formula & space group & case & theory & remark & result \\
\hline
hexagonal La2O3 & P-3m1 & Ir on La's site & DD-RSH-CAM & - & E(3+/2+) - E_VBM 1.65 eV; E_CBM - E(3+/2+) 4.64 eV; E(2+/0) - E_VBM 2.45 eV; E_CBM - E(2+/0) 3.84 eV; acceptor ionization energy (0/−) 3.29 eV; E_CBM - E(0/−) 3.00 eV \\
amorphous Si3N4 & - & Ru on Si's site & HSE & this method missed its lab check in oxides; a learned potential made the glass; only 2 of 6 sites gave a value & σ[ε_vert(+1→+2) − E_VBM] over sites 0.04 eV \\